Computed values

1. α-Al2O3, Ga substitutional on Al complexed with a Mg substitutional on Al (Ga_Al–Mg_Al), defect charge of -1: r2SCAN (remark: such values missed their lab check, which had only other elements) Al 2p EB(defective) − EB(pristine) in the initial-state picture for an atom 2.7 Å from the defect centre -0.58 eV, Al 2p EB(defective) − EB(pristine) in the initial-state picture for an atom 2.8 Å from the defect centre -0.50 eV, initial-state chemical shift of the Al 2p binding energy with respect to the defect-free host, averaged over 2 atoms located 3.6 Å from the center of the defect -0.46 eV